Compound  Symmetry  Case  Functional  Remark  Result
disilicon dinitride oxide  Cmc2_1  Fe at the Si position (FeSi), charge 0, spin 2, about C1 symmetry, nucleus: Si with 1 O at 1.62 Å and 3 N at 1.71 to 1.73 Å, 2.98 Å from the atom with the most spin  DD-PBE0 on HSE06 geometries  the isotropic part lacks core polarization  isotropic HFCC of ²⁹Si -6.00 MHz; ²⁹Si anisotropic HFCC A_aniso (A∥ = A_iso + 2A_aniso) -0.72 MHz
silicon carbide  P6_3mc  Sn_Si at the Si core of the basal-plane 90° Shockley partial dislocation, 4H polytype, Burgers vector 1/3⟨1-100⟩, line along ⟨11-20⟩, glide plane (0001), core structure: glide set, with the double-period reconstruction, one defect per 12.3 Å of line  HSE06 on r2SCAN geometries  the same calculation in r2SCAN missed its lab check in Si  binding energy to the dislocation (positive = attractive) at a Fermi level 0.6 eV above the VBM 0.92 eV; binding energy to the dislocation (positive = attractive) at a Fermi level 2.91 eV above the VBM 0.92 eV